Computed values

DFT (r2SCAN) gives CrTiS3 in R-3 a V/N of 17.7 Å3/atom.

DFT (r2SCAN) predicts that CsNaNbOF$_5$ in Pbcn, #60 has an average QTAIM charge of Cs of 0.94 e, an average QTAIM charge of Na of 0.91 e, an average QTAIM charge of Nb of 3.00 e, an average QTAIM charge of O of -1.07 e and an average QTAIM charge of F of -0.76 e.

DFT (r2SCAN) predicts that La$_3$Rh$_2$Zn$_2$Si$_4$ in Immm, #71 has a V/N of 19.9 Å3/atom.

r²SCAN+U+rVV10 predicts that NaMn$_5$Br$_{12}$ in C2/m, #12 has a net magnetic moment μ of 0.00 μB/atom.

r²SCAN+rVV10 gives La$_2$GeTe in R-3m, #166 a bulk modulus of 57 GPa.

DFT (r2SCAN) gives Zr$_2$MnOs$_3$ in R-3m, #166 a plasma frequency of 3.41 eV, a square root of the mean-square Fermi velocity of 3.28 ×10⁵ m/s, a ρλ of 15.2 ×10⁻¹⁶ Ω m², an ω$_p$,min of 3.30 eV, an ω$_p$,max of 3.47 eV and a ρλ product along the best axis of 15.2 ×10⁻¹⁶ Ω m².

DFT (r2SCAN) gives Dy$_3$FeGaS$_7$ in P6$_3$, #173 a number of electrons in occupied 3p states per S atom of 4.7 and an occupied S 3p band centre relative to the VBM of -3.31 eV.

r²SCAN+rVV10 predicts that Ga2PbAt6 in R3 has a V$_{zz}$(Pb) of -3.15 ×10²¹ V/m² and an EFG asymmetry parameter η at the Pb site of 0.00.